Calculated properties

formula; symmetry; system; method; remark; result
interstitial Be impurity in hydrogenated silicon nitride dielectric (amorphous SiN:H, [H] = 20 at.%); -; q = +1, E_F = E_g/2 above the VBM, average of the lowest-energy sites of all cells; HSE06 on r²SCAN geometries; "not checked against measurements; the glass is a bond-switching model; an electronic state is unsure; the glass settled further in some cells; the guest binds to a flaw of the glass in some cells"; solution energy relative to a free Be atom -3.50 eV
HZO (HfZrO4); Pc, No. 7; complex of Y substituting for Zr and an interstitial H atom, spin state with total moment 0 μB for defect charge 0 and 1 μB for defect charge -1; DD-r²SCAN + one-dimensional multiphonon theory with HSE06 coupling; "one charge is never the lowest (negative U); from an extrapolated curve; such values missed their lab check badly, and real capture can be far faster"; σ_n(T = 300 K) for direct multiphonon capture of an electron at a defect of charge 0 4e-15 cm²
product complex of the gas-phase ligand exchange Ir(acac)(CO)2 + TiCl4 → IrCl(CO)2 + Ti(acac)Cl3; -; "singlet; acac: acetylacetonate"; ωB97X-D3(BJ); -; "entropy relative to the separated reactants at 298 K and 1 bar -169.6 J/(mol K); additional inter-reactant Ir–Cl bond distance 2.38 Å; Mayer bond order of the extra iridium–chlorine bond connecting the two reactant fragments 0.47; net Hirshfeld charge on the first reactant moiety 0.15 e"
interstitial hydrogen near the Si(001)/SiO2 interface (model 2); -; d = 7.0 Å into Si from interface 2, 2-fold Si coordination for q = +1, 1-fold for q = -1; HISS; "one site in one model; a metastable level in HSE06; its depth differs with its charge; the same calculation in HSE06 missed its lab check"; ε(0/-1) − E_VBM, Si 0.98 eV
InF3(01-12); -; ligand transfer F* + AlCl3 → Cl* + AlFCl2, which hands Cl to a top In atom (originally bonded to 6 F), 1.17 nm² cell; HSE06-D3(BJ)//r²SCAN+rVV10; not checked against measurements; "adsorption energy before reaction (negative if bound) -2.42 eV; reaction energy ΔE = E(separated products) − E(separated reactants) -0.60 eV; energy of the adsorbed product state with respect to the separated reactants -1.93 eV; product desorption energy 1.33 eV"
rutile germanium oxide; -; Cd substituting for Ge, charge 0, spin 1, about D2h symmetry, nucleus: Ge with 6 O at 1.87 to 1.89 Å, 3.46 Å from the atom with the most spin, mean of 4 alike; DFT-HSE06; the isotropic part lacks core polarization; "smallest-magnitude principal value of the ⁷³Ge hyperfine tensor 2.89 MHz; ⁷³Ge A-tensor principal component (second largest in magnitude) 3.11 MHz; ⁷³Ge principal hyperfine coupling constant (largest in magnitude) 3.13 MHz"
bare α-SiO2 (quartz) (0001), siloxane-closed; -; one impact of a neutral 25 eV Ar atom, incident along the normal, aimed at a point 0.1 Å from the highest Si atom, on a line that passes 1.57 Å from O at the top and 1.51 Å from O 0.1 Å below the top, slab at 0 K, at the moment of the greatest force on the projectile; r²SCAN molecular dynamics; one trajectory, not a mean; "instantaneous force on the projectile 43.8 eV/Å; nearest-neighbour projectile–Si separation d_NN 1.55 Å; projectile depth coordinate measured from the host's highest atom (positive into the solid) -0.83 Å; kinetic energy of the projectile 5.15 eV"
wurtzite gallium(III) nitride; -; complex of In substituting for Ga and an interstitial H atom, charge state -1; DFT-r2SCAN; -; Ga Bader charge (one atom, 3.5 Å from the defect center) 1.61 e
gaseous MoF3Cl3; -; name: trichlorotrifluoromolybdenum; G0W0@ωB97X-D3(BJ)//ωB97X-D3(BJ); not checked against measurements; "BE of occupied level 13 (levels counted from the highest, degeneracies grouped) 17.6 eV; BE of occupied level 14 (levels counted from the highest, degeneracies grouped) 18.6 eV; BE of occupied level 15 (levels counted from the highest, degeneracies grouped) 25.6 eV; BE of occupied level 16 (levels counted from the highest, degeneracies grouped) 26.0 eV; BE of occupied level 17 (levels counted from the highest, degeneracies grouped) 36.4 eV; BE of occupied level 18 (levels counted from the highest, degeneracies grouped) 37.2 eV"
Hf0.5Zr0.5O2 in the polar orthorhombic Pca2_1 phase; -; (101) thin film, in-plane biaxial strain 0%, one Hf16Zr16O64 quasirandom supercell, homogeneous ferroelectric switching with the path passing through the tetragonal polymorph; HSE06 on r²SCAN+rVV10 geometries; -; theoretical band gap (at the transition state) 6.05 eV
PZT 50/50 (Pb2ZrTiO6); R3m, No. 160; Pd substituting for Ti; DFT-HSE06; a further charge may be stable; lower limit of the stable charge states -4 e
antipolar orthorhombic Pbca Hf0.5Zr0.5O2 with a beryllium cation fraction of 3.12% and a compensating oxygen-vacancy concentration of 1.56% of O sites; -; film constrained in plane to the (001) net of the polar phase, biaxially strained by 0%, own lowest-energy orientation, alloy modeled by one Zr16Hf15BeO63 SQS; DFT (LDA); not checked against measurements; film energy relative to the polar orthorhombic phase (Pca2_1) film -6.8 meV per formula unit
Si0.5Ge0.5(100)-(2×1), with one Cl on each dimer atom; -; "N atom (bonded to 2 C and Hf; one of 3 alike) of intact adsorbed Hf(NMe2)4, coverage 0.82 per nm²"; r²SCAN on r²SCAN+rVV10 geometries; "one random arrangement of the alloy; at best metastable, as a reacted form is lower"; "Bader charge on N in the ground state -1.31 e; final-state partial charge on N from Bader analysis, including the charge of the core hole -1.20 e; adsorbate Bader electron gain in the core-hole state (overstates charge transfer) 0.13; CLS_max − CLS_min for N 1s over like atoms (initial state) 0.08 eV"
reaction Ni(dmap)2* → Ni(dmap)* + dmap* on Al/Ni-terminated NiAl(110) precovered with 1.8 dmap per nm²; -; 1.64 nm² cell, dmap: 1-dimethylamino-2-propoxide; optB88-vdW//rev-vdW-DF2; "the same calculation in rev-vdW-DF2 missed its lab check on clean surfaces' barriers; the layer rearranges into a higher form than its reference, and a lower one may exist; the search may have missed a lower arrangement of the layer; DFT didn't follow the whole path"; transition-state energy relative to the adsorbed reactant 0.84 eV
NbBr5* on NbSi2(10-12) (Si-terminated) with 5.2 I per nm² pre-adsorbed; -; in-plane cell area 1.53 nm²; r²SCAN+rVV10//rev-vdW-DF2; "the same calculation in rev-vdW-DF2 missed its lab check on clean surfaces; an adsorbed state may be short-lived; it may split as it lands; it binds differently on the clean surface"; ΔΔE_ads vs. clean surface (positive = weaker binding) 1.97 eV
amorphous In-Zn mixed oxide with a molar In-to-Zn ratio of 1:1; -; "O atom (bonded to 3 In and 1 Zn; 3.18 Å from the defect) at interstitial H (charge +1; as a hydroxyl; nearest metals Zn at 2.5 Å, Zn at 2.6 Å, Zn at 2.6 Å, In at 2.6 Å and In at 2.8 Å)"; DFT-r2SCAN; "such values missed their lab check; a learned potential made the glass"; "electric quadrupole coupling constant C_Q of the O-17 nucleus -2.96 MHz; quadrupole asymmetry parameter η 0.81"
tantalum mononitride (TaN); P-6m2, No. 187; In substituting for Ta, chemical-potential range limited by precipitation of the pure elements or by vacancies forming spontaneously, without other compounds as competing phases; RPBE on r²SCAN geometries; not checked against measurements; "solution energy of In under Ta-rich conditions, relative to bulk In 5.08 eV; solution energy of In under N-rich conditions, relative to bulk In 3.19 eV"
β-silicon nitride; -; interstitial Ir atom, charge +2, spin 1/2, about Ci symmetry, nucleus: N with 3 Si at 1.78 to 1.80 Å and 1 Ir at 2.26 Å, 2.26 Å from the atom with the most spin, mean of 2 alike; r²SCAN on HSE06 geometries; -; "¹⁴N quadrupole coupling constant e²qQ/h 0.85 MHz; net spin within the atom's Voronoi cell 0.001 electrons"
Cl/Si(100)-(2×1) (1 ML, one Cl per dimer atom); -; I atom (bonded to Si of the surface) of reacted TiI4 (split into ClI3Ti (with Cl from the slab, with no bond to the surface) and I (on Si)), 0.85 nm⁻² coverage; PBEsol ΔSCF on r²SCAN+rVV10 geometries; "not checked against measurements; other products may be lower"; core-level I 3d5/2 binding-energy shift (relative to I bonded to Ti in gaseous titanium tetraiodide) -1.23 eV
silicon vacancy close to the Si(111)/Si3N4 interface; -; site with 4 bonded Si neighbours, 3.7 Å into Si from interface 1; TASK; "one site in one model; the defect moves or rebonds away from this site; the same calculation in HSE06 missed its lab check"; "defect effective U parameter centered on charge state +1 -0.75 eV; defect effective U parameter centered on charge state 0 1.91 eV; defect effective U parameter centered on charge state -1 0.58 eV"
WC; P-6m2; Pt migration by the interstitial mechanism; optB86b-vdW on r²SCAN geometries; not checked against measurements; "E_m in the (001) plane 1.74 eV; upper bound on the 3D migration barrier 3.93 eV; highest saddle-point energy along the Pt diffusion path relative to bulk Pt 13.41 eV; relative energy of the true interstitial configuration, referenced to the most stable configuration with the atom on a host site 0.40 eV; migration barrier for purely interstitial diffusion, without occupying a host lattice site 3.84 eV"
a-In–Ga–Zn–O with cation ratio In:Ga:Zn = 5:1:6; -; "Zn atom (bonded to 4 O; 2.63 Å from the defect) at interstitial H (charge -1; as H on metal; nearest metals In at 1.8 Å, Ga at 2.2 Å, Zn at 2.6 Å, Zn at 2.7 Å and Ga at 2.9 Å)"; DFT-r2SCAN; "not checked against measurements; a learned potential made the glass; usually not the lowest form at this charge; without the cell's charged background, about 0.2 eV higher per unit of positive charge; with the core hole its sign may differ"; "Zn 1s binding energy shift without final-state effects, relative to the Zn average in the defect-free film -0.12 eV; initial-state Zn 1s core-level binding energy shift relative to the same atom in the defect-free structure -0.04 eV"
low-density a-InGaZnO4 (ρ = 5.24 g/cm³); -; O atom (neighbours Zn at 1.99 Å (which has 4 O), Zn at 2.08 Å (4 O), In at 2.10 Å (5 O), In at 2.19 Å (6 O)), melt-quench model no. 6, without defects, 1 eV smearing, energy calibration from the experimental ZnO peak position; LAK with a full core hole on r²SCAN geometries; "not checked against measurements; a learned potential made the glass"; "cross section at the 1st of 2 maxima in the O K-edge NEXAFS spectrum 1.15 Mb; σ_peak (O K-edge, 2nd of 2 peaks) 0.67 Mb"
clean β-Ga2O3(010) surface; -; "etch step *OH + *OH → *O + H2O(g) (H2O forming from OH and a neighbouring OH; once the site has reacted with 2 HF), simulation cell of 1.37 nm²"; r²SCAN+rVV10; "not checked against measurements; other bonds change too; the initial surface may have a lower form; the surface is metastable, as it has a lower form"; reaction energy (to the separated products, at the best site found) 2.42 eV
reaction Ni(CH2CHCH2)(Cp)* + O* → Ni(CH2CHCH2)* + cyclo[CH(O)CHCHCHCH]* on Ni(111); -; -; RPBE//rev-vdW-DF2; this method puts whole depositions too far uphill; energy of reaction with all species adsorbed separately -0.23 eV
ruthenium metal (Ru); P6_3/mmc, No. 194; periodically ordered alloy containing 1 Re_Ru per 16 Ru lattice sites, Ru15Re (P-6m2), uncharged cell; DFT-PBEsol; -; "lattice constant a_avg expressed for the parent unit cell 2.696 Å; average lattice parameter c referred to the host unit cell 4.259 Å"
monoclinic ZrO2; P21/c; Nb on Zr's site next to Sc on Zr's site, charge +1, spin 1/2, about C1 symmetry, nucleus: Zr with 7 O at 2.06 to 2.26 Å, 2.26 Å from the atom with the most spin; PBEsol on HSE06 geometries; a lower, rearranged state exists; "⁹¹Zr nuclear quadrupole coupling constant (NQCC) -30.4 MHz; net spin within the atom's Voronoi cell -0.010 electrons"
amorphous In-Ga oxide (In:Ga = 2:1); -; "O atom (bonded to 2 In and 1 Ga; to 2 In and 2 Ga without the defect; 2.49 Å from the defect) at interstitial H (charge -1; as H on metal; nearest metals Ga at 1.6 Å, In at 2.3 Å, In at 2.9 Å, In at 3.5 Å and In at 3.6 Å)"; DFT-r2SCAN; "not checked against measurements; a learned potential made the glass; usually not the lowest form at this charge; includes a lasting rearrangement of the glass; without the cell's charged background, about 0.2 eV higher per unit of positive charge; with the core hole its sign may differ"; "O 1s binding energy shift without final-state effects, relative to the O average in the defect-free film -0.11 eV; initial-state O 1s core-level binding energy shift relative to the same atom in the defect-free structure -0.39 eV"
ruthenium aluminide (RuAl); Pm-3m, No. 221; vacancy-assisted Nb migration, initial configuration Nb on Ru site plus V(Ru), ground-state pair has Nb shifted to the Al site; optB86b-vdW on r²SCAN geometries; "not checked against measurements; the host rearranges differently round the pair and the lone vacancy"; solute–vacancy binding enthalpy at 0 K (positive when the pair is bound) 0.54 eV
Si(001)/SiO2/Hf0.5Zr0.5O2 stack; -; "Si atom (bonded to 4 O at 1.60 to 1.68 Å; 3.9 Å from the defect's centre; 2.6 Å into the amorphous SiO2 from the SiO2/Hf0.5Zr0.5O2 interface nearest the channel's lower face) at interstitial H (charge +1; 2.8 Å into the amorphous SiO2 from the SiO2/Hf0.5Zr0.5O2 interface nearest the channel's lower face) in a stack"; PBEsol ΔSCF on HSE06 geometries; "atoms' shifts narrowly missed their lab check; one small model of the interface; a final state kept from drawing electrons into an empty level; the frozen core made Si's shifts 12% too large in test molecules; includes this model's interface dipole"; "Si 2p binding energy shift with respect to the average in the interior of defect-free silicon 4.47 eV; silicon 2p chemical shift excluding final-state screening, referred to the average photoemission line inside the Si without the defect 2.49 eV; Si 2p BE shift due to core-hole screening, relative to the mean line inside the Si in the absence of the defect 1.98 eV"
Zn substituting for Al at the Σ3 (111)[1-10] symmetric tilt grain boundary in CsCl-type RhAl; -; one solute atom per 0.61 nm²; DFT-r2SCAN; not checked against measurements; impurity segregation energy at the most favourable site with respect to a substitutional lattice site in bulk RhAl (negative = exothermic) -0.12 eV
SiHI2 adsorbed on Si-terminated CoSi2(111) precovered with 2.7 Me-amd per nm²; -; 1.49 nm² cell, Me-amd: N,N'-dimethylacetamidinate; optB88-vdW//rev-vdW-DF2; "the same calculation in rev-vdW-DF2 missed its lab check on clean surfaces; the layer rearranges into a higher form than its reference, and a lower one may exist; the layer has a lower arrangement that the search missed"; ΔE_f (vs. HI(g), SiH4(g), H2(g)) -2.78 eV